Simulation summary

Q: What does r2SCAN give for Sr3Ru4Sn13 in Pm-3n, no. 223?
A: The E_form is -0.32 eV per atom.

Task: estimate the r2SCAN+rVV10 result for orthorhombic Bi2Se3 in Pnma.
Answer: E_form -0.43 eV per atom
Measurements on Bi2Se3 (R-3m) find a formation enthalpy of -140.2 kJ/mol.

Task: estimate the r2SCAN+rVV10 result for NiMn3O8·4H2O in P-1.
Answer: E_form -1.36 eV per atom

Q: What does r2SCAN+rVV10 give for Ca2NiCl2 in P-3m1, no. 164?
A: The E_form is -1.40 eV per atom.